When the recoil ejection of Si from the surface of α-cristobalite SiO2(101) with 4.9 F per nm², then modified (O replaced by 2 F: 0.6 per nm²) (kick along the outward normal to the Si atom and not to its ligands, which has 2 Si-O and 2 Si-F bonds to the surface or its ligands and lies 1.00 Å below the highest atom, 1.63 nm² cell at 0 K) is calculated with r²SCAN, the mean length of its Si-O bonds to the surface or its ligands (before the kick) is 1.6 Å, the mean length of its Si-F bonds to the surface or its ligands (before the kick) is 1.58 Å, the net atomic charge from Bader analysis of the Si atom about to be kicked is 3.26 e, the mean Bader charge on the bonded F neighbors before the kick is -0.82 e and the mean Bader charge on the bonded O neighbors before the kick is -1.62 e.